[r2SCAN+rVV10] antipolar Pbca Hf0.5Zr0.5O2 co-doped with 6.25% Sc on the cation sublattice and 3.12% Cl on the anion sublattice, zero stress, one Hf15Zr15Sc2O62Cl2 special quasirandom structure (SQS): effective CN of O = 3.4, mean bond length around O = 2.141 angstrom, effective CN of Cl = 3.2, mean bond length around Cl = 2.492 angstrom
[DFT-PBEsol] cluster of 3 Sn atoms on the bare RuO2(110) surface, lowest-energy structure found, unreacted with the surface (remark: the same calculation in r2SCAN+rVV10 missed its lab check; the slab's magnetism may be an artefact): E_b = [n E_adatom/slab − E_cluster/slab − (n − 1) E_slab]/n = -0.04 eV, single-atom removal energy, referenced to an isolated adatom on the surface = -0.16 eV
[r2SCAN ΔSCF on r2SCAN+rVV10 geometries] (0001)-oriented α-Al2O3 with its surface hydroxylated to 15.3 bridging OH per nm², Al atom (in C3H7AlO; bonded to O, and to 3 O of the surface) of the adsorbed product of the step O-H* + O-AlMe(OiPr)* → (O)2Al(OiPr)* + CH4 (earlier: AlMe2(OiPr) monomer binds at O-H and loses Me as CH4), at a coverage of 0.73/nm² (remark: not checked against measurements; the product may have lower forms): Al 2p3/2 XPS chemical shift with respect to Al bound to O and 2 C in gas-phase dimethylaluminium isopropoxide = -2.09 eV, initial-state part of the Al 2p3/2 shift (relative to Al bonded to O and 2 C in gaseous AlMe2(OiPr)) = -1.32 eV
[DFT-r2SCAN] tetragonal P42/nmc Hf0.5Zr0.5O2 with Y substituting 3.12% of the cation sites and H substituting 1.56% of the anion sites, zero stress, one Zr16Hf15YO63H special quasirandom structure (SQS) (remark: the same calculation in r2SCAN+rVV10 missed its lab check): energy difference from the polar Pca2_1 phase, E − E(Pca2_1) = 51.5 meV per formula unit
[r2SCAN-D4 on a saddle from the learned potential OrbMol-v2] vapor-phase oxidative addition (OA) step Ru(C6H6) + GeH4 → RuH(C6H6)(GeH3) (remark: not checked against measurements; DFT didn't confirm this saddle): saddle-point electronic energy on the singlet PES relative to the reactant asymptote = 32.6 kJ mol⁻¹
[PBEsol ΔSCF on r2SCAN+rVV10 geometries] hydroxylated rutile SnO2(110), with 4.7 terminal OH and 4.7 bridging OH per nm², surface O atom (bonded to 2 Sn, and to Zn of the adsorbate; 0.7 Å below the adsorbate-free surface's top heavy atom) beside the adsorbed product of the step O-ZnEt* + H2O → O-Zn(OH)* + C2H6 (earlier: ZnEt2 binds at O-H and loses Et as C2H6), coverage 0.78 per nm² (remark: its lab check passed, but had no case like this; the product may have lower forms): O 1s BE (vs. E_vac of the adsorbate-free surface, one-point calibration to experiment) = 536.14 eV, O 1s BE shift from the substrate signal = 0.20 eV
[HSE06-D3(BJ)//r2SCAN+rVV10 with a ωB97M-V cluster correction] α-cristobalite SiO2(101) with 4.9 single silanols per nm², etch step (*CH2)Si(CH3)3 + HF(g) + H2O(g) → *CH3 + H2O(g) + SiF(CH3)3(g) (HF breaking the last Si-C back bond, with H2O as the proton's relay), 1.63 nm² cell (remark: r2SCAN+rVV10 missed its lab check on barriers): barrier height ΔE‡ above the adsorbed pre-reaction complex = 1.73 eV, transition-state energy relative to the separated reactants = 0.43 eV, reverse barrier from the adsorbed products = 2.47 eV, maximum energy increase from any state to any later state along the reaction path, counting desorption = 1.73 eV
[PBEsol ΔSCF on HSE06 geometries] a-HfO2 on a-InGaZn4O7, O atom (bonded to 1 H at 0.98 Å, 1 Ga at 1.87 Å, 1 Zn at 2.22 Å and 1 In at 2.30 Å; bonded to the added H; 2.3 Å into the amorphous InGaZn4O7 from the interface) at a Zn vacancy with added H (charge +2; spin moment 1 μB; 2.5 Å into the amorphous InGaZn4O7 from the interface) in a stack (remark: atoms' shifts narrowly missed their lab check; one small model of the interface; includes a wider rearrangement of the stack; atoms move off their sites; the passivant doesn't stay bonded at the defect): initial-state contribution to the O 1s core-level shift relative to the same atom without the defect = 0.77 eV, final-state relaxation contribution to the O 1s BE shift vs. the same atom with no defect = 0.70 eV
[DD-PBE0 on r2SCAN+rVV10 geometries] TiO2/ZrO2 superlattice (anatase structure, (100) orientation), (m, n) = (3, 1) cation layers, stress σ = 0, space group P21/m (remark: not checked against measurements): calculated band-gap energy = 3.72 eV
[DFT-r2SCAN] a-InGaZnO4 obtained at a quenching rate of 3 K ps⁻¹, In atom (neighbours O at 2.09, 2.10, 2.11 and 2.18 Å; nearest metal In at 3.24 Å; 2.22 Å from the defect) with the most spin in its sphere at an O vacancy with one H 2.8 Å away (charge 0; as H on metal; the missing O was bonded to 1 Ga and 3 Zn; the metals nearest to the vacant site are Zn at 1.9 Å, In at 2.2 Å, Zn at 2.6 Å, Zn at 2.7 Å and Zn at 3.1 Å) (remark: a learned potential made the glass; it may ionize in a larger cell; this form is never the stable one in HSE06): s-projected atomic spin population (PAW sphere) = 0.055 electrons, p-projected spin density integrated over the atomic PAW sphere = 0.038 electrons, d spin density integrated over the atom's PAW sphere = 0.009 electrons
[rev-vdW-DF2] Si(CH3)2 adsorbed on Al/Cu-terminated θ-CuAl2(101): smallest bond length between Si of the adsorbate and Cu of the surface = 2.29 angstrom, smallest bond length between Si of the adsorbate and Al of the surface = 2.51 angstrom, internal C-H bond length of the adsorbate = 1.10 angstrom, internal C-Si bond length of the adsorbate = 1.89 angstrom
[DFT-r2SCAN] niobium arsenide (I41md, tetragonal), freestanding 2.95-nm-thick (001)-oriented thin film, 20 atomic planes, asymmetric terminations, upper face ending in Nb and carrying ordered N adatoms at a coverage of 8.3 nm⁻², 300 K, in-plane transport along the less conducting <100> axis, site-projected within atomic spheres: fraction of the ballistic conductance carried by layer 18 from the top (As) = 1.6 %, fraction of the ballistic conductance carried by layer 19 from the top (Nb) = 9.1 %, fraction of the ballistic conductance carried by layer 20 from the top (As) = 8.1 %